First-principles data

Q: What does CCSD(T)//ωB97X-D3(BJ) give for the gas-phase protolysis RhCp(CO)2 + HBr → RhBr(CO)2 + CpH (remark: the same calculation in ωB97M-V missed its lab check on transition metals' reaction enthalpies)?
A: The reaction enthalpy at 298 K is 93.8 kJ/mol.

Task: estimate the r2SCAN-D4//PBE0-D3(BJ) result for the gas-phase reaction CH2CCHNH2 → CHCCHNH2 + H (remark: not checked against measurements).
Answer: reaction enthalpy at 298 K 341.8 kJ/mol

Task: estimate the CCSD(T)//ωB97X-D3(BJ) result for the homogeneous gas reaction in which YCl3 and AlI3 swap ligands to yield YCl2I and AlClI2 (remark: not checked against measurements).
Answer: reaction enthalpy at 298 K -2.5 kJ/mol

Q: What does PW6B95-D3(BJ)//ωB97X-D3(BJ) give for the homogeneous gas reaction in which Sn(C2H5)(CH3)3 and Zn(C2H5)2 swap ligands to yield Sn(C2H5)2(CH3)2 and Zn(C2H5)(CH3) (remark: not checked against measurements)?
A: The reaction enthalpy at 298 K is -8.5 kJ/mol.

Task: estimate the ωB97M-V//ωB97X-D3(BJ) result for the gas-phase abstraction Hf(N(CH3)2)3Cp + H → Hf(CH3NCH2)(N(CH3)2)2Cp + H2 (remark: this method missed its lab check on transition metals' reaction enthalpies).
Answer: reaction enthalpy at 298 K -64.9 kJ/mol, Gibbs energy of reaction at 100 °C and 1 bar -69.0 kJ/mol, Gibbs energy of reaction at 200 °C and 1 bar -70.9 kJ/mol, Gibbs energy of reaction at 300 °C and 1 bar -72.9 kJ/mol and Gibbs energy of reaction at 400 °C and 1 bar -75.1 kJ/mol

Task: estimate the PW6B95-D3(BJ)//ωB97X-D3(BJ) result for the gas-phase abstraction Ta(CH3O)5 + O → Ta(CH3O)4(HCHO) + OH (remark: the same calculation in ωB97M-V missed its lab check on transition metals' reaction enthalpies).
Answer: reaction enthalpy at 298 K -41.6 kJ/mol

Q: What does PW6B95-D3(BJ)//ωB97X-D3(BJ) give for the oxidative addition RhH(PF3)3(g) + SiH4(g) → RhH2(SiH3)(PF3)3(g) (remark: the same calculation in ωB97M-V missed its lab check on transition metals' reaction enthalpies)?
A: The reaction enthalpy at 298 K is -71.9 kJ/mol.

Q: What does CCSD(T)//ωB97X-D3(BJ) give for the homogeneous gas reaction in which WH2Cl4 and SiH4 swap ligands to yield WH3Cl3 and SiH3Cl (remark: not checked against measurements)?
A: The reaction enthalpy at 298 K is -45.6 kJ/mol.

Task: estimate the ωB97M-V//ωB97X-D3(BJ) result for the gas-phase abstraction Al(CH3CH(CH3)O)(CH3)2 + F → Al(CH3CH(CH2)O)(CH3)2 + HF.
Answer: reaction enthalpy at 298 K -131.8 kJ/mol, Gibbs energy of reaction at 100 °C and 1 bar -137.7 kJ/mol, Gibbs energy of reaction at 200 °C and 1 bar -139.8 kJ/mol, Gibbs energy of reaction at 300 °C and 1 bar -142.0 kJ/mol and Gibbs energy of reaction at 400 °C and 1 bar -144.2 kJ/mol

Q: What does PBE0-D3(BJ)//ωB97X-D3(BJ) give for the gas-phase ligand exchange Ti(CH3)2Cp2 + SiH3N(CH3)2 → Ti(N(CH3)2)(CH3)Cp2 + SiH3CH3 (remark: not checked against measurements)?
A: The reaction enthalpy at 298 K is -30.1 kJ/mol.

Task: estimate the r2SCAN-D4//ωB97X-D3(BJ) result for the formation of Zn(C2H4)(C2H5) and OH from Zn(C2H5)2 and a free O atom via gas-phase abstraction.
Answer: reaction enthalpy at 298 K -67.2 kJ/mol

Task: estimate the PBE0-D3(BJ)//ωB97X-D3(BJ) result for the reaction ReF6(g) + SiHCl3(g) → Re(SiCl3)F5(g) + HF(g) (remark: not checked against measurements; strong spin-orbit coupling is left out).
Answer: reaction enthalpy at 298 K 61.3 kJ/mol